Computed values

DFT (r2SCAN) predicts that Ca3Pd4Ge4 [I-43m] has a quadrupole coupling size (Pd) of 1.93 MHz, a highest NQR line (Pd) of 0.579 MHz, a field gradient Vzz (Ge) of -10.2 ×10²¹ V/m², a field gradient's asymmetry (Ge) of 0.00, a quadrupole coupling size (Ge) of 48.2 MHz and a highest NQR line (Ge) of 8.04 MHz.

DFT (r2SCAN) gives Mg2CoNiAs2 [Ibam] a quadrupole coupling size (Co) of 27.3 MHz, a highest NQR line (Co) of 5.63 MHz, a field gradient Vzz (Ni) of -1.45 ×10²¹ V/m², a field gradient's asymmetry (Ni) of 0.67, a quadrupole coupling size (Ni) of 5.69 MHz and a highest NQR line (Ni) of 3.05 MHz.

r²SCAN+rVV10 predicts that In2ZrBr6 [P4/mnc] has a quadrupole coupling size (Zr) of 6.22 MHz and a highest NQR line (Zr) of 1.87 MHz.

DFT (r2SCAN) predicts that NASICON-type NaTi2(AsO4)3 has a quadrupole coupling size (Ti) of 0.359 MHz, a highest NQR line (Ti) of 0.077 MHz, a field gradient Vzz (As) of 3.25 ×10²¹ V/m², a field gradient's asymmetry (As) of 0.42, a quadrupole coupling size (As) of 24.4 MHz and a highest NQR line (As) of 12.6 MHz.